Simulation summary

[r2SCAN meta-GGA] Ag1 Au2 Y1 Zn2 [#164]: shortest Au–Zn distance = 2.60 Å, shortest Ag–Zn distance = 2.85 Å, shortest Y–Au distance = 3.08 Å
[r2SCAN meta-GGA] Al1 V3 [#123]: ε2 at 3 eV excluding the intraband (Drude) term = 20, ε2 at 5 eV excluding the intraband (Drude) term = 8.7
[r2SCAN meta-GGA] Cu1 Mn4 N2 Zn1 [#38]: N 2p orbital occupancy per atom = 4.4, mean energy of the filled nitrogen 2p states measured from the Fermi level = -5.61 eV
[r2SCAN meta-GGA] Ag3 Ca3 Pd2 [#189]: average Bader charge of Ca = 1.38 e, average Bader charge of Pd = -1.16 e, average Bader charge of Ag = -0.60 e
[r2SCAN meta-GGA] BaCaGa4 [Immm]: shear modulus μ = 30.8 GPa, elastic modulus (E) = 75.5 GPa, ν = 0.23, calculated density = 4.83 g cm⁻³, inverse volume compressibility = 44.7 GPa, universal elastic anisotropy index = 0.39
[r2SCAN meta-GGA] Co1 Ru2 Y3 [#123]: largest local spin moment inside an integration sphere = 1.42 μB
[r2SCAN shifted to the HSE06 gap] H7 K3 Os1 [#42]: real part of the refractive index for E ∥ a at 589 nm = 1.81, refractive index n along [010] at λ = 589 nm = 1.85, index of refraction for c-polarized light (589 nm) = 1.81
[r2SCAN meta-GGA] Au1 Ba4 In3 [#123]: d(log moment)/d(log volume) = 8.35, inverse volume compressibility = 25.3 GPa
[r2SCAN meta-GGA] ZrCuIn [Cmcm]: unscreened free-electron (Drude) plasma energy = 3.36 eV, minimum principal-axis bare plasma energy ħω_p,min = 2.95 eV, lowest bulk plasmon energy = 13.70 eV, absorptance averaged over the solar spectrum in the opaque limit = 48 %, luminous transmittance of a 10 nm thick film = 24 %, width of the hyperbolic frequency range = 0.00 eV
[r2SCAN+rVV10] Ca2 Hg1 Sb1 [#38]: real part of the dielectric constant at a wavelength of 633 nm = 15, absorptive part ε2 of the complex permittivity for 633 nm light = 14
[r2SCAN meta-GGA] Ba1 Ca3 Ni1 [#221]: Js = 0.026 T, P(EF) = -34 %
[r2SCAN meta-GGA] Pd2AgAl3 [P4/mmm]: ħω_p = 7.26 eV, RMS Fermi velocity = 11.2 ×10⁵ m/s, ρλ = 10.8 ×10⁻¹⁶ Ω m², lowest plasma frequency ωp = 6.79 eV, largest intraband plasma frequency = 7.48 eV, figure of merit ρλ along the optimal transport axis = 10.2 ×10⁻¹⁶ Ω m²